DFT results

We ran r2SCAN+rVV10 on a cluster of 4 rhodium atoms on a silanized, (101)-oriented α-cristobalite SiO2 substrate with 2.4 trimethylsilyloxy and 2.4 OH groups per square nanometre (lowest-lying isomer found, unreacted with the support) (remark: this method missed its lab check; an atom lies within the surface; may include a change of the surface itself; rests on an intact structure that is metastable against reacting with the surface) and found that its island binding energy per atom with respect to well-separated adatoms (> 0 if bound) is 1.18 eV and its reaction energy for cluster(N) → cluster(N−1) + isolated adatom, all adsorbed is 2.15 eV.
When a cluster of 3 Bi atoms on the 2×1-reconstructed Si(100) surface with one H adsorbed on each dimer atom (lowest-lying isomer found, unreacted with the support) is calculated with r2SCAN+rVV10 (remark: this method missed its lab check; rests on an intact structure that is metastable against reacting with the surface), the island binding energy per atom with respect to well-separated adatoms (> 0 if bound) is 1.37 eV, the reaction energy for cluster(N) → cluster(N−1) + isolated adatom, all adsorbed is 2.08 eV and the E_b = (E_slab + n E_atom − E_cluster/slab)/n is 1.63 eV.
When a 2-atom Ru cluster on the bare, p(2×2)-reconstructed Ge(100) surface with buckled dimers (lowest-energy structure found, surface reactions included) is calculated with r2SCAN+rVV10 (remark: this method missed its lab check; an atom lies within the surface; includes the cost of raising sunken adatoms to the surface; it reacts with the surface, and a lower structure may well be missing), the island binding energy per atom with respect to well-separated adatoms (> 0 if bound) is 0.80 eV.
We ran PBEsol on iridium cluster (n = 4) on a monolayer WSe2 support (lowest-lying isomer found, unreacted with the support) (remark: the same calculation in r2SCAN+rVV10 missed its lab check) and found that its island binding energy per atom with respect to well-separated adatoms (> 0 if bound) is 1.39 eV, its reaction energy for cluster(N) → cluster(N−1) + isolated adatom, all adsorbed is 2.23 eV, its ΔE per atom relative to bulk metal is 3.54 eV and its E_b = (E_slab + n E_atom − E_cluster/slab)/n is 4.84 eV.
When a 2-atom W cluster on β-Si3N4(10-10) with 4.5 NH2 and 4.5 NH per nm² (lowest form found, unreacted with the surface) is calculated with PBEsol (remark: the same calculation in r2SCAN+rVV10 missed its lab check; may include a change of the surface itself; rests on an intact structure that is metastable against reacting with the surface), the island binding energy per atom with respect to well-separated adatoms (> 0 if bound) is 2.81 eV and the reaction energy for cluster(N) → cluster(N−1) + isolated adatom, all adsorbed is 5.62 eV.
We ran RPBE on the clean Ta-terminated θ-TaN(0001) surface with an adsorbed W_3 cluster (lowest-lying isomer found, unreacted with the support) (remark: the same calculation in r2SCAN+rVV10 missed its lab check) and found that its island binding energy per atom with respect to well-separated adatoms (> 0 if bound) is 0.47 eV, its reaction energy for cluster(N) → cluster(N−1) + isolated adatom, all adsorbed is 0.58 eV, its ΔE per atom relative to bulk metal is 1.20 eV and its E_b = (E_slab + n E_atom − E_cluster/slab)/n is 6.46 eV.
We ran PBEsol on Ag ad-cluster of 2 atoms on Cu(111) (lowest-lying isomer found, unreacted with the support) (remark: the same calculation in r2SCAN+rVV10 missed its lab check) and found that its island binding energy per atom with respect to well-separated adatoms (> 0 if bound) is 0.06 eV, its reaction energy for cluster(N) → cluster(N−1) + isolated adatom, all adsorbed is 0.12 eV, its ΔE per atom relative to bulk metal is 0.40 eV and its E_b = (E_slab + n E_atom − E_cluster/slab)/n is 2.69 eV.
We ran r2SCAN+rVV10 on a 5-atom Ag cluster on TiN(111), with a full layer of NH in the places of the next N (lowest form found, unreacted with the surface) (remark: this method missed its lab check; a larger cell may hold a lower, longer shape; an idealized termination) and found that its island binding energy per atom with respect to well-separated adatoms (> 0 if bound) is 1.06 eV, its reaction energy for cluster(N) → cluster(N−1) + isolated adatom, all adsorbed is 1.41 eV, its ΔE per atom relative to bulk metal is 1.43 eV, its E_b = (E_slab + n E_atom − E_cluster/slab)/n is 1.74 eV and its splitting energy into 3-atom + 2-atom adsorbed clusters is 1.29 eV.
When Ti_3 cluster on the clean InP(110) surface (lowest-energy structure found, surface reactions included) is calculated with rev-vdW-DF2 (remark: the same calculation in r2SCAN+rVV10 missed its lab check; may include a change of the surface itself; an atom lies within the surface; it reacts with the surface, and a lower structure may well be missing), the island binding energy per atom with respect to well-separated adatoms (> 0 if bound) is 0.80 eV, the ΔE per atom relative to bulk metal is -0.20 eV and the E_b = (E_slab + n E_atom − E_cluster/slab)/n is 5.58 eV.
When a 6-atom Cu nanocluster on the (100) face of Si0.5Ge0.5 (2×1 reconstruction, each dimer atom bearing one hydrogen atom) (lowest-lying isomer found, unreacted with the support) is calculated with HSE06+D3(BJ)//r2SCAN+rVV10 (remark: the same calculation in r2SCAN+rVV10 missed its lab check; an atom lies within the surface; includes the cost of raising sunken adatoms to the surface; a larger cell may hold a lower, longer shape; rests on an intact structure that is metastable against reacting with the surface), the island binding energy per atom with respect to well-separated adatoms (> 0 if bound) is 0.73 eV.
We ran HSE06+D3(BJ)//r2SCAN+rVV10 on iridium cluster (n = 4) on a monolayer MoSe2 support (lowest-lying isomer found, unreacted with the support) (remark: the same calculation in r2SCAN+rVV10 missed its lab check; rests on an intact structure that is metastable against reacting with the surface; the program warned about an electronic state) and found that its island binding energy per atom with respect to well-separated adatoms (> 0 if bound) is 1.20 eV and its splitting energy into 2-atom + 2-atom adsorbed clusters is 3.52 eV.
When Rh ad-cluster of 5 atoms on Ta(110) (lowest-lying isomer found, unreacted with the support) is calculated with r2SCAN+rVV10 (remark: this method missed its lab check), the island binding energy per atom with respect to well-separated adatoms (> 0 if bound) is -0.06 eV, the reaction energy for cluster(N) → cluster(N−1) + isolated adatom, all adsorbed is -0.06 eV, the ΔE per atom relative to bulk metal is -0.91 eV, the E_b = (E_slab + n E_atom − E_cluster/slab)/n is 6.70 eV and the splitting energy into 3-atom + 2-atom adsorbed clusters is 0.08 eV.
When a 3-atom Mo cluster on Rh(111) (lowest form found, unreacted with the surface) is calculated with r2SCAN+rVV10 (remark: this method missed its lab check; the slab's magnetism may be an artefact), the island binding energy per atom with respect to well-separated adatoms (> 0 if bound) is 0.34 eV, the reaction energy for cluster(N) → cluster(N−1) + isolated adatom, all adsorbed is 1.00 eV, the ΔE per atom relative to bulk metal is 1.13 eV and the E_b = (E_slab + n E_atom − E_cluster/slab)/n is 4.86 eV.
When Au_2 cluster on the clean GaAs(110) surface (lowest-lying isomer found, unreacted with the support) is calculated with HSE06+D3(BJ)//r2SCAN+rVV10 (remark: the same calculation in r2SCAN+rVV10 missed its lab check), the island binding energy per atom with respect to well-separated adatoms (> 0 if bound) is 0.50 eV, the reaction energy for cluster(N) → cluster(N−1) + isolated adatom, all adsorbed is 1.00 eV and the E_b = (E_slab + n E_atom − E_cluster/slab)/n is 2.76 eV.
When a 5-atom Fe cluster on bare monoclinic HfO2(-111) (lowest form found, unreacted with the surface) is calculated with r2SCAN+rVV10 (remark: this method missed its lab check; rests on an intact structure that is metastable against reacting with the surface), the island binding energy per atom with respect to well-separated adatoms (> 0 if bound) is 1.12 eV and the reaction energy for cluster(N) → cluster(N−1) + isolated adatom, all adsorbed is 1.75 eV.
When a supported Pd_2 cluster on bare WC(0001), W-terminated (lowest-lying isomer found, unreacted with the support) is calculated with r2SCAN+rVV10 (remark: this method missed its lab check), the island binding energy per atom with respect to well-separated adatoms (> 0 if bound) is 0.04 eV, the reaction energy for cluster(N) → cluster(N−1) + isolated adatom, all adsorbed is 0.08 eV and the E_b = (E_slab + n E_atom − E_cluster/slab)/n is 4.91 eV.
When a cluster of 5 Rh atoms on the bare (0001) surface of α-Al2O3 (lowest-lying isomer found, unreacted with the support) is calculated with rev-vdW-DF2 (remark: the same calculation in r2SCAN+rVV10 missed its lab check; the flat form isn't level), the island binding energy per atom with respect to well-separated adatoms (> 0 if bound) is 1.66 eV, the reaction energy for cluster(N) → cluster(N−1) + isolated adatom, all adsorbed is 2.18 eV, the ΔE per atom relative to bulk metal is 2.15 eV, the E_b = (E_slab + n E_atom − E_cluster/slab)/n is 3.96 eV and the splitting energy into 3-atom + 2-atom adsorbed clusters is 3.63 eV.
When Bi ad-cluster of 6 atoms on Ru(0001) (lowest-lying isomer found, unreacted with the support) is calculated with r2SCAN+rVV10 (remark: this method missed its lab check; a larger cell may hold a lower, longer shape), the island binding energy per atom with respect to well-separated adatoms (> 0 if bound) is -0.02 eV, the reaction energy for cluster(N) → cluster(N−1) + isolated adatom, all adsorbed is -0.27 eV, the E_b = (E_slab + n E_atom − E_cluster/slab)/n is 4.27 eV, the splitting energy into 4-atom + 2-atom adsorbed clusters is -0.44 eV and the splitting energy into 3-atom + 3-atom adsorbed clusters is -0.52 eV.
When Ti_2 cluster on the clean ZrN(100) surface (lowest-lying isomer found, unreacted with the support) is calculated with r2SCAN+rVV10 (remark: this method missed its lab check), the island binding energy per atom with respect to well-separated adatoms (> 0 if bound) is 0.51 eV, the reaction energy for cluster(N) → cluster(N−1) + isolated adatom, all adsorbed is 1.01 eV, the ΔE per atom relative to bulk metal is 1.21 eV and the E_b = (E_slab + n E_atom − E_cluster/slab)/n is 3.67 eV.
When a 2-atom Pt cluster on bare NiSi(010), in the setting Pnma, whose b is the shortest axis (lowest form found, including any reaction with the surface) is calculated with RPBE (remark: the same calculation in r2SCAN+rVV10 missed its lab check; may include a change of the surface itself; it reacts with the surface, and a lower structure may well be missing; the thin slab distorts; the surface is metastable, as it has a lower form), the island binding energy per atom with respect to well-separated adatoms (> 0 if bound) is 0.05 eV, the ΔE per atom relative to bulk metal is -1.07 eV and the E_b = (E_slab + n E_atom − E_cluster/slab)/n is 5.90 eV.
We ran RPBE on a 4-atom Ir cluster on bare IrO2(110) (lowest form found, unreacted with the surface) (remark: the same calculation in r2SCAN+rVV10 missed its lab check; may include a change of the surface itself; the thin slab distorts) and found that its island binding energy per atom with respect to well-separated adatoms (> 0 if bound) is 1.48 eV, its reaction energy for cluster(N) → cluster(N−1) + isolated adatom, all adsorbed is 2.47 eV, its ΔE per atom relative to bulk metal is 1.60 eV, its E_b = (E_slab + n E_atom − E_cluster/slab)/n is 4.93 eV and its splitting energy into 2-atom + 2-atom adsorbed clusters is 2.01 eV.
We ran rev-vdW-DF2 on Ru_3/graphene (lowest-lying isomer found, unreacted with the support) (remark: the same calculation in r2SCAN+rVV10 missed its lab check) and found that its island binding energy per atom with respect to well-separated adatoms (> 0 if bound) is 1.53 eV, its reaction energy for cluster(N) → cluster(N−1) + isolated adatom, all adsorbed is 2.80 eV, its ΔE per atom relative to bulk metal is 3.80 eV and its E_b = (E_slab + n E_atom − E_cluster/slab)/n is 3.36 eV.
When Pd ad-cluster of 4 atoms on Mo(110) (lowest-lying isomer found, unreacted with the support) is calculated with PBEsol (remark: the same calculation in r2SCAN+rVV10 missed its lab check), the island binding energy per atom with respect to well-separated adatoms (> 0 if bound) is 0.14 eV, the reaction energy for cluster(N) → cluster(N−1) + isolated adatom, all adsorbed is 0.22 eV, the ΔE per atom relative to bulk metal is -0.51 eV, the E_b = (E_slab + n E_atom − E_cluster/slab)/n is 4.96 eV and the splitting energy into 2-atom + 2-atom adsorbed clusters is 0.29 eV.
When a supported Au_3 cluster on SiC(0001) (4H polytype, one terminal H on every top Si site) (lowest-energy structure found, surface reactions included) is calculated with PBEsol (remark: the same calculation in r2SCAN+rVV10 missed its lab check; it reacts with the surface, and a lower structure may well be missing), the island binding energy per atom with respect to well-separated adatoms (> 0 if bound) is 1.05 eV, the ΔE per atom relative to bulk metal is 1.38 eV and the E_b = (E_slab + n E_atom − E_cluster/slab)/n is 2.35 eV.
We ran r2SCAN+rVV10 on a 3-atom Ag cluster on bare TaC(100) (lowest form found, unreacted with the surface) (remark: this method missed its lab check) and found that its island binding energy per atom with respect to well-separated adatoms (> 0 if bound) is 0.44 eV, its reaction energy for cluster(N) → cluster(N−1) + isolated adatom, all adsorbed is 0.79 eV, its ΔE per atom relative to bulk metal is 0.91 eV and its E_b = (E_slab + n E_atom − E_cluster/slab)/n is 2.26 eV.
When Cu_3/TiO2(110) (rutile, clean surface) (lowest-lying isomer found, unreacted with the support) is calculated with rev-vdW-DF2 (remark: the same calculation in r2SCAN+rVV10 missed its lab check; depends on the slab's thickness), the island binding energy per atom with respect to well-separated adatoms (> 0 if bound) is 0.47 eV, the reaction energy for cluster(N) → cluster(N−1) + isolated adatom, all adsorbed is 0.65 eV, the ΔE per atom relative to bulk metal is 1.30 eV and the E_b = (E_slab + n E_atom − E_cluster/slab)/n is 2.29 eV.
When Ru6 cluster on defective freestanding 1L-MoS2, with 1 of every 16 top-face S atoms missing (lowest-lying isomer found, unreacted with the support) is calculated with r2SCAN+rVV10 (remark: this method missed its lab check; each separated part has a vacancy of its own), the island binding energy per atom with respect to well-separated adatoms (> 0 if bound) is -0.29 eV, the reaction energy for cluster(N) → cluster(N−1) + isolated adatom, all adsorbed is 0.38 eV and the splitting energy into 3-atom + 3-atom adsorbed clusters is 1.11 eV.
When a cluster of 4 Rh atoms on the clean β-Mo2N(001) surface (lowest-lying isomer found, unreacted with the support) is calculated with PBEsol (remark: the same calculation in r2SCAN+rVV10 missed its lab check), the island binding energy per atom with respect to well-separated adatoms (> 0 if bound) is 0.05 eV, the ΔE per atom relative to bulk metal is 0.62 eV and the E_b = (E_slab + n E_atom − E_cluster/slab)/n is 6.06 eV.
We ran HSE06+D3(BJ)//r2SCAN+rVV10 on Ag_4 cluster on the clean MgO(100) surface (lowest-lying isomer found, unreacted with the support) (remark: the same calculation in r2SCAN+rVV10 missed its lab check) and found that its island binding energy per atom with respect to well-separated adatoms (> 0 if bound) is 0.93 eV, its E_b = (E_slab + n E_atom − E_cluster/slab)/n is 1.64 eV and its splitting energy into 2-atom + 2-atom adsorbed clusters is 1.02 eV.
We ran RPBE on Rh_n (n = 3) on O-precovered W(110) (½ ML O in threefold hollows, 2×1 periodicity) (lowest-energy structure found, surface reactions included) (remark: the same calculation in r2SCAN+rVV10 missed its lab check; it reacts with the surface, and a lower structure may well be missing) and found that its island binding energy per atom with respect to well-separated adatoms (> 0 if bound) is 0.54 eV, its ΔE per atom relative to bulk metal is -0.03 eV and its E_b = (E_slab + n E_atom − E_cluster/slab)/n is 5.02 eV.
We ran rev-vdW-DF2 on Pt_3 cluster on the clean AlN(10-10) surface (lowest-lying isomer found, unreacted with the support) (remark: the same calculation in r2SCAN+rVV10 missed its lab check) and found that its island binding energy per atom with respect to well-separated adatoms (> 0 if bound) is 0.47 eV, its reaction energy for cluster(N) → cluster(N−1) + isolated adatom, all adsorbed is 1.01 eV and its ΔE per atom relative to bulk metal is 1.22 eV.
We ran r2SCAN+rVV10 on a 2-atom Ni cluster on Ti(0001) (lowest form found, unreacted with the surface) (remark: this method missed its lab check; the slab's magnetism may be an artefact) and found that its island binding energy per atom with respect to well-separated adatoms (> 0 if bound) is 0.18 eV, its reaction energy for cluster(N) → cluster(N−1) + isolated adatom, all adsorbed is 0.37 eV, its ΔE per atom relative to bulk metal is 0.18 eV and its E_b = (E_slab + n E_atom − E_cluster/slab)/n is 4.67 eV.